Computed values

* Ba<sub>5</sub>SrLa<sub>2</sub>Fe<sub>4</sub>O<sub>15</sub> in Cc: r2SCAN+U shifted to the HSE06 gap static refractive index n(0) 2.00, ε<sub>inf</sub> 4.00, refractive index n (λ = 589 nm) 2.05, optical birefringence (λ → ∞) 0.028, birefringence at a wavelength of 589 nm 0.033, Abbe's number 27
* Li<sub>2</sub>PbNiO<sub>4</sub> in Imma: r2SCAN+U shifted to the HSE06 gap static refractive index n(0) 2.07, ε<sub>inf</sub> 4.29, refractive index n (λ = 589 nm) 2.14, optical birefringence (λ → ∞) 0.078, birefringence at a wavelength of 589 nm 0.086, photon energy hν at the 1 per micron onset of direct absorption 3.40 eV
* Cd<sub>5</sub>TeSe<sub>4</sub> in P3m1: r2SCAN+rVV10 shifted to the HSE06 gap static refractive index n(0) 2.53, ε<sub>inf</sub> 6.42, refractive index n (λ = 589 nm) 2.71, optical birefringence (λ → ∞) 0.016, birefringence at a wavelength of 589 nm 0.046, photon energy hν at the 1 per micron onset of direct absorption 1.52 eV
* DyCrTeO6 in P-31c: r2SCAN+U shifted to the HSE06 gap static refractive index n(0) 1.94, ε<sub>inf</sub> 3.76, refractive index n (λ = 589 nm) 1.97, optical birefringence (λ → ∞) 0.083, birefringence at a wavelength of 589 nm 0.092, Abbe's number 40